Computed values

Task: estimate the r²SCAN with HSE06's shift result for glassy Si0.75B0.15Al0.1Ox (remark: a learned potential made the glass).
Answer: calculated Tauc gap 7.57 eV and refractive index at 633 nm 1.462

Q: What does r²SCAN give for amorphous B59Al35Zn6 oxide (remark: a learned potential made the glass)?
A: The static dielectric constant is 5.84.

Q: What does r²SCAN+rVV10 give for glassy In–Ge–Si–Te (8 at.% In, 29 at.% Ge, 21 at.% Si and 42 at.% Te) (remark: a learned potential made the glass)?
A: The density is 5.021 g/cm³, the Young's modulus is 35.3 GPa, the mean coordination is 3.18, the mean bond length is 2.613 Å and the formation energy is 0.0230 eV/atom.

Q: What does r²SCAN with HSE06's shift give for glassy arsenic-selenium (10 at.% As and 90 at.% Se) (remark: a learned potential made the glass; this method failed a lab check: Tauc gap, between like materials)?
A: The calculated Tauc gap is 1.54 eV.

Task: estimate the r²SCAN result for amorphous Si89Al11 oxynitride with 56% N (remark: a learned potential made the glass).
Answer: static dielectric constant 6.91

Q: What does r²SCAN with HSE06's shift give for glassy Zn0.67Mg0.25Ge0.08Ox (remark: a learned potential made the glass)?
A: The refractive index at 633 nm is 1.937.

Task: estimate the r²SCAN with HSE06's shift result for amorphous As46Ge24Se30 (remark: a learned potential made the glass).
Answer: refractive index at 1550 nm 3.449

Q: What does r²SCAN+rVV10 give for amorphous Hf43La39Al18 oxide (remark: a learned potential made the glass)?
A: The density is 7.127 g/cm³, the Young's modulus is 116 GPa, the mean coordination of the cations is 6.21, the mean bond length is 2.250 Å and the formation energy is -3.68 eV/atom.

Q: What does r²SCAN with HSE06's shift give for glassy Zr0.5Bi0.38Ti0.12Ox (remark: a learned potential made the glass)?
A: The calculated Tauc gap is 3.71 eV and the refractive index at 633 nm is 2.309.

Task: estimate the r²SCAN result for glassy Ta0.45Al0.35La0.2Ox (remark: a learned potential made the glass).
Answer: formation energy -3.188 eV/atom

Task: estimate the r²SCAN result for melt-quenched amorphous Co–Fe–B (77 at.% Co, 10 at.% Fe and 13 at.% B) (remark: a learned potential made the glass).
Answer: density 8.431 g/cm³, mean coordination 12.5, mean bond length 2.454 Å and formation energy 0.0484 eV/atom

Q: What does r²SCAN with HSE06's shift give for glassy Pb0.46Bi0.29Te0.25Ox (remark: a learned potential made the glass)?
A: The calculated Tauc gap is 3.09 eV and the refractive index at 633 nm is 2.247.

Q: What does r²SCAN with HSE06's shift give for glassy Sn–As–Te (9 at.% Sn, 50 at.% As and 41 at.% Te) (remark: a learned potential made the glass; this method failed a lab check: Tauc gap, between like materials)?
A: The calculated Tauc gap is 0.623 eV.

Task: estimate the r²SCAN with HSE06's shift result for amorphous Ge5Si5S45Te45 (remark: a learned potential made the glass; this method failed a lab check: Tauc gap, between like materials).
Answer: calculated Tauc gap 0.886 eV

Task: estimate the r²SCAN result for melt-quenched amorphous Fe–Co–Hf–Al (58 at.% Fe, 18 at.% Co, 17 at.% Hf and 7 at.% Al) (remark: a learned potential made the glass).
Answer: density 9.261 g/cm³, mean coordination 12.6, mean bond length 2.679 Å and formation energy -0.0310 eV/atom

Q: What does r²SCAN+rVV10 give for glassy antimony-selenium-sulfur (40 at.% Sb, 10 at.% Se and 50 at.% S) (remark: a learned potential made the glass)?
A: The density is 4.228 g/cm³, the Young's modulus is 17.1 GPa, the mean coordination is 2.51, the mean bond length is 2.520 Å and the formation energy is -0.215 eV/atom.

Task: estimate the r²SCAN with HSE06's shift result for glassy Ge–Sb–Se–S (23 at.% Ge, 21 at.% Sb, 26 at.% Se and 30 at.% S) (remark: a learned potential made the glass).
Answer: refractive index at 1550 nm 2.894

Task: estimate the r²SCAN+D3 result for glassy Ge–S (26 at.% Ge and 74 at.% S) (remark: a learned potential made the glass).
Answer: calculated gap without tail states 2.40 eV

Task: estimate the r²SCAN result for glassy Al0.405Si0.345Sr0.15Ti0.1Ox (remark: a learned potential made the glass).
Answer: formation energy -3.114 eV/atom

Q: What does r²SCAN give for glassy Si0.64La0.36Ox (remark: a learned potential made the glass)?
A: The formation energy is -3.211 eV/atom.

Q: What does r²SCAN+rVV10 give for glassy Ag–Si–S (24 at.% Ag, 22 at.% Si and 54 at.% S) (remark: a learned potential made the glass)?
A: The density is 3.834 g/cm³, the Young's modulus is 33.5 GPa, the mean coordination is 3.62, the mean bond length is 2.409 Å and the formation energy is -0.437 eV/atom.

Task: estimate the r²SCAN with HSE06's shift result for amorphous C29B27N23Si21 at 2.329 g/cm³ (remark: a learned potential made the glass; this method failed a lab check: refractive index).
Answer: refractive index at 633 nm 2.356

Q: What does r²SCAN with HSE06's shift give for glassy B0.56La0.37Si0.07Ox (remark: a learned potential made the glass)?
A: The refractive index at 633 nm is 1.750.

Task: estimate the r²SCAN result for glassy Si-Mg-O-N (cation ratio Si:Mg = 65:35, N/(N+O) = 0.5) (remark: a learned potential made the glass).
Answer: static dielectric constant 8.85

Task: estimate the r²SCAN+rVV10 result for glassy Ta0.58Nb0.33Zr0.09Ox (remark: a learned potential made the glass).
Answer: density 6.389 g/cm³, Young's modulus 80.5 GPa, mean coordination of the cations 5.69, mean bond length 1.978 Å and formation energy -3.01 eV/atom

Task: estimate the r²SCAN result for glassy LaBaOx (La:Ba = 95:5) (remark: a learned potential made the glass).
Answer: static dielectric constant 25.9

Q: What does r²SCAN+rVV10 give for amorphous Si53Al19Mg18Zr10 oxynitride with 18% N (remark: a learned potential made the glass)?
A: The density is 3.008 g/cm³, the Young's modulus is 109 GPa, the mean coordination of the cations is 4.36, the mean bond length is 1.824 Å and the formation energy is -2.70 eV/atom.

Task: estimate the r²SCAN+rVV10 result for amorphous Sn11Te89 (remark: a learned potential made the glass).
Answer: density 5.932 g/cm³, Young's modulus 22.4 GPa, mean coordination 2.67, mean bond length 2.934 Å and formation energy 0.0564 eV/atom

Task: estimate the HSE06 result for glassy Si-La-O-N (cation ratio Si:La = 64:36, N/(N+O) = 0.2) (remark: a learned potential made the glass).
Answer: calculated gap with tail states 4.41 eV

Task: estimate the r²SCAN result for amorphous B50Si50 oxynitride with 30% N (remark: a learned potential made the glass).
Answer: static dielectric constant 4.33

Q: What does r²SCAN give for glassy Si0.49Al0.34Mg0.17Ox (remark: a learned potential made the glass)?
A: The static dielectric constant is 5.85.

Q: What does r²SCAN give for amorphous Ge20Se55Te25 (remark: a learned potential made the glass)?
A: The static dielectric constant is 13.5.